Calculated properties

With GGA-PBEsol, we obtain for GaPdHfLi [F$\bar{4}$3m] a static k value of 25.9. With r²SCAN, we obtain for B4NPAs2 [P-4m2] a theoretical density of 4.450 g/cc, a mean distance to the closest neighbouring atom of 1.901 Å, a lattice parameter a of 3.159 Å, a unit-cell parameter c of 8.901 Å and an avg. 1NN shell distance (B site) of 1.913 Å.